First-principles data

compound; functional; shortest distance across [Å]
face-centered cubic Au(100) on orthorhombic PdP2O6(010); r²SCAN+rVV10; 2.32